DFT results

We ran rev-vdW-DF2 on an In_Ti center in trigonal SnTi2S6 [#162] (1 out of 6) and found that its substitution energy is 3.3 eV. We ran PET-MAD-S 1.6 (machine-learned potential) on a Cu_Pt center (next to 4 Pd and 8 Pt) in tetragonal PdPt6Mo [#123] (1 out of 24) and found that its substitution energy is 0.0 eV. When monoclinic Pd3Ca2Sb2 [#12] is calculated with hybrid DFT (HSE06), the calculated band gap is 0.0 eV. When the tetragonal RuCr2V3(101) surface [#123] (5.5 Å thick) is calculated with hybrid DFT (HSE06) (remark: doubtful: it includes the strain energy of another functional's geometry), the surface energy is 3.6 J/m2. When the monoclinic Ga2Si2O7(010) surface [#14] (14.1 Å thick) is calculated with BEEF-vdW (remark: doubtful: it includes the strain energy of another functional's geometry), the surface energy is 1.0 J/m2. When trigonal CoNbP [#157] is calculated with PBEsol+DMFT, the largest lasting moment of a d shell in the paramagnet is 0.136 μB and the largest instantaneous moment of a d shell is 1.726 μB. We ran hybrid DFT (HSE06) on Y5NiSe4 [I4/m] and found that its calculated band gap is 0.0 eV. When a P_O center in tetragonal Zn2CdMgO4 [#82] (1 out of 16) is calculated with SevenNet-l3i5 (machine-learned potential), the substitution energy is 4.3 eV. We ran DFT (LDA) on tetragonal Sc4O5 [#87] and found that its density of states within about 0.2 eV of the Fermi level is 0.314 states/eV per atom. We ran hybrid DFT (HSE06) on a V_Sn (q = 0) center (10-fold site) in orthorhombic Sn5Ag [#69] (24-site supercell) and found that its density of states within about 0.4 eV of the Fermi level is 0.416 states/eV per atom. We ran DFT (r2SCAN) on a V_Se (q = 0) center in orthorhombic CdFr2Se2 [#72] (pure-element reservoirs, 30-atom supercell) and found that its formation energy is 3.1 eV. When hexagonal NiMoP [#189] is calculated with MACE-MPA-0 (machine-learned potential), the formation energy is -0.6 eV/atom.